DFT results

Compound & Symmetry & System & Functional & Result \\
\hline
Zr$_2$PbGeS$_6$Se$_2$ & Cm, #8 & at a pressure of 3 GPa & PET-OMat-S+D3(BJ) (machine-learned potential) & volume 21 Å³/atom \\
LiIrAs$_2$O$_6$ & R3, #146 & - & GGA-PBEsol & elastic constant C44 21.81 GPa; highest zone-centre vibration of the computed cell 636.8 cm⁻¹; Poisson's ratio (Hill average) 0.143; longitudinal speed of sound in a polycrystal 3.671 km/s; transverse speed of sound in a polycrystal 2.370 km/s; elastic Debye temperature 339.6 K \\